α-AlF₃(01-12), six-coordinated site, reaction Al* + 3 F* + NMe3(g) → Al vacancy + AlF3(NMe3)(g) at a top Al atom (originally bonded to 6 F), cell area 1.92 nm²; HSE06-D3(BJ)//r2SCAN+rVV10 (remark: not checked against measurements); net reaction energy per atom removed 3.30 eV
fluorinated m-HfO₂(-111) with 18.3 F/nm², reaction Hf* + 4 F* + 4 Zn(C2H5)2(g) → Hf vacancy + Hf(C2H5)4(g) + 4 ZnF(C2H5)(g) at a top Hf atom (originally bonded to 6 F; already out on the surface, 6.3 Å from its lattice site), with surface reconstruction, 1.31 nm² surface cell; HSE06-D3(BJ)//r2SCAN+rVV10 (remark: r2SCAN+rVV10 missed its lab check on which materials etch; the surface has many rebuilt forms, and lower ones may exist; the surface is metastable, as it has a lower form); net reaction energy per atom removed 7.28 eV